Formula  System  Theory  Hirshfeld charge on the Ru in the first reactant [e]
gas-phase oxidative addition Ru(PhEt) + Si2H6 → Ru(PhEt)(SiH3)2  PhEt: ethylbenzene  ωB97X-V  0.20